{"formula": "Ni-site P in amorphous Ni50Ta50", "case": "site-averaged", "xc": "DFT (r2SCAN)", "remark": "not checked against measurements; a learned potential made the glass; only 2 sites gave a value; sites were chosen for an easy hop of the host's atom", "binding energy to a neighbouring Ni vacancy (positive if they attract) [eV]": 0.23, "barrier to hop into a neighbouring Ni vacancy [eV]": 1.04}
{"formula": "Ag (silver)", "sg": "Fm-3m", "case": "silver-vacancy-assisted migration of silver-site gallium, path: the lowest for long-range travel", "xc": "DFT (r2SCAN)", "remark": "the same calculation in PBEsol missed its lab check", "migration volume (positive if pressure raises the barrier) [Å³]": 2.5, "slope of the migration barrier with tensile biaxial strain in the (111) plane (minimum over orientations) [meV/%]": -22, "slope of the migration barrier with tensile biaxial strain in the (111) plane (maximum over orientations) [meV/%]": -3, "slope of the migration barrier with tensile strain under uniaxial stress along [100] (minimum over orientations) [meV/%]": -43, "slope of the migration barrier with tensile strain under uniaxial stress along [100] (maximum over orientations) [meV/%]": 18}
{"formula": "single O adatom on clean InP(110)", "xc": "rev-vdW-DF2", "remark": "the same calculation in r2SCAN+rVV10 missed its lab check on barriers", "hopping diffusion barrier in the second easiest direction [eV]": 1.907}
{"formula": "aqueous conversion of [Sn(C2H7NO)(OH)(H2O)]⁺ (distorted seesaw, singlet, ligand bound by 1 alcohol OH and 1 amine N, protonated at coordinated alcohol O) to [Sn(C2H6NO)(H2O)2]⁺ (seesaw, singlet, ligand bound by 1 alcohol O and 1 amine N)", "case": "balanced by liquid water; ligand, in any protonation state: ethanolamine", "xc": "ωB97M-V/SMD//B3LYP-D4 with no outer waters", "remark": "not checked against measurements", "standard Gibbs energy change at 25 °C [kJ/mol]": 4.1}
{"formula": "Ge", "sg": "Fd-3m", "case": "ordered alloy with As on 1 of 16 Ge sites, neutral Ge15As cell of symmetry F-43m, in shear on (111) along [11-2], other stresses relaxed", "xc": "DFT (r2SCAN)", "strain normal to the plane (at 1.4% shear strain) [%]": 0.1, "strain normal to the plane (at 3.5% shear strain) [%]": 0.3, "strain normal to the plane (at 7% shear strain) [%]": 0.6, "strain normal to the plane (at 10.5% shear strain) [%]": 0.7, "strain normal to the plane (at 14% shear strain) [%]": 0.8, "strain normal to the plane (at 17.5% shear strain) [%]": 0.9}
{"formula": "N2O* decomposition to N2* and O* on the (111) face of rhodium carrying 1.9 acetylacetonate groups per square nanometer", "case": "1.57 nm² cell, acac: acetylacetonate", "xc": "harmonic transition-state theory on r²SCAN+rVV10//rev-vdW-DF2", "remark": "the same calculation in rev-vdW-DF2 missed its lab check on clean surfaces' barriers; the slab's lower magnetic state isn't used", "log10 of the forward rate constant in s⁻¹ (200 °C)": 12.1, "log10 of the forward rate constant in s⁻¹ (300 °C)": 12.3, "log10 of the forward rate constant in s⁻¹ (400 °C)": 12.5, "log10 of the backward rate constant in s⁻¹ (300 °C, per site at unit coverages)": -11.4, "log10 of the reaction probability per collision from the gas (300 °C, if the layer doesn't block it)": 0.0}
{"formula": "H interstitial near the amorphous Al2O3/monolayer WSe2 interface", "case": "ML WSe2, d = 0.4 Å from interface 2, coordinated by 1 O for q = +1 and by 1 Al for q = -1", "xc": "HSE06+D3(BJ)", "remark": "one site in one model; a charge may be bound only by the small cell; this method missed its lab check", "isotropic W-183 hyperfine coupling of the atom with the most spin (charge state 0) [MHz]": 35.5}
{"formula": "rhombohedral lanthanum aluminate", "case": "silicon-for-oxygen substitution", "xc": "G0W0@r²SCAN + r²SCAN relaxation energies", "remark": "r2SCAN misplaces the host's 4f levels; an unsure finite-size correction; the host's gap may be too narrow; not converged with the cell's size; not checked against measurements", "transition level above valence band (+6/+4) [eV]": 2.77}
{"formula": "[Hg(H2O)6]²⁺ + C6H5N3 ⇌ [Hg(C6H5N3)(H2O)5]²⁺ + H2O in water", "case": "ligand, in any protonation state: benzotriazole", "xc": "ωB97M-V/C-PCM//B3LYP-D4 with no outer waters", "remark": "the same calculation in ωB97M-V/SMD missed its lab check", "log10 of the binding constant at 25 °C": 3.1}
{"formula": "Ru(0001)-p(2×2)-O (θ = 1/4, hcp sites)", "case": "C atom (bonded to 3 H and Zn; one of 2 alike) of intact adsorbed ZnMe2, coverage = 0.99/nm2", "xc": "r²SCAN on r²SCAN+rVV10 geometries", "remark": "at best metastable, as a reacted form is lower", "Bader charge of C (ground state) [e]": -0.34, "Bader charge of C (with the core hole, counting its charge) [e]": -1.19, "adsorbate's gain of Bader electrons with the core hole (which overstates the charge transfer)": 0.37, "range of the initial-state C 1s shifts over the like atoms (highest less lowest) [eV]": 0.10}
{"formula": "atomic H adsorbed on Mo(110) precovered with 1.7 PhMe per nm²", "case": "lateral cell area: 1.75 nm²", "xc": "r²SCAN+rVV10//rev-vdW-DF2", "remark": "the same calculation in rev-vdW-DF2 missed its lab check on clean surfaces; the search may have missed a lower arrangement of the layer", "formation energy (against H2(g)) [eV]": -0.82}
{"formula": "a parallel bilayer of CdI2-type ZnCl2 on PtS2 in AbC BcA stacking", "case": "sites lettered from the bottom, anions in capitals, strained to a common lattice", "xc": "HSE06 on r²SCAN+rVV10 geometries", "remark": "not checked against measurements", "valence band maximum relative to the vacuum above (at 0.50 of the way from Γ to K) [eV]": -6.934, "share of the valence band maximum on layer 1 from the bottom [%]": 99, "share of the valence band maximum on layer 2 from the bottom [%]": 1, "conduction band minimum relative to the vacuum above (at 0.46 of the way from Γ to M) [eV]": -4.253, "share of the conduction band minimum on layer 1 from the bottom [%]": 99, "share of the conduction band minimum on layer 2 from the bottom [%]": 1}